Calculated properties

HSE predicts that ordered Sn0.125Si0.875 (space group P-43m) has a calculated minimum vertical band gap of 0.745 eV.

GGA-PBEsol predicts that Zn2Hg2Se3Te (space group Pm) (at 8 GPa) has a calculated minimum vertical band gap of 0.421 eV.

GW (G₀W₀@PBE) gives InGa5P3As3 (space group Cm) (ε_biax = -1.5% in the (001) plane) a calculated minimum vertical band gap of 1.444 eV.

HSE06@PBE gives PbSnO2 (space group P4/nmm) a calculated minimum vertical band gap of 2.387 eV.

PW91 predicts that LaIn3B4O12 (space group R32) has a calculated minimum vertical band gap of 3.529 eV.

PBE0 predicts that scandium tantalate (ScTaO4) (space group Cmmm) has a calculated minimum vertical band gap of 4.824 eV.

HSEsol gives ScGe2SbTe5 (space group P3m1) (ε_biax = +0.75% in the (0001) plane) a calculated minimum vertical band gap of 0.656 eV.

HSE06@PBE predicts that Hf3SiO8 (space group R-3) has a calculated minimum vertical band gap of 6.053 eV.

r²SCAN gives ZrMoO5 (space group I4mm) a calculated minimum vertical band gap of 1.233 eV.

HSE06@PBE predicts that In2Ga3AlN6 (space group Pm) has a calculated minimum vertical band gap of 1.592 eV.

r²SCAN gives ordered CdS0.5Se0.5 (space group P3m1) (external pressure of 1 GPa) a calculated minimum vertical band gap of 1.239 eV.

HSE06@PBE predicts that PbCd2F6 (space group I4/mmm) (-1.5% biaxial strain in the (001) plane) has a calculated minimum vertical band gap of 4.976 eV.

HSE06@PBE gives HfZrSi2O8 (space group C222) (+1% strain along [100], no Poisson relaxation) a calculated minimum vertical band gap of 5.499 eV.

GGA-PBEsol predicts that Cu2ZnTiS4 (space group I-42m) has a calculated minimum vertical band gap of 0.809 eV.

LAK predicts that Pb2Si3C5 (space group P3m1) has a calculated minimum vertical band gap of 0.553 eV.

LDA (VWN) gives an isolated sheet of copper(I) iodide (CuI) a calculated minimum vertical band gap of 1.992 eV.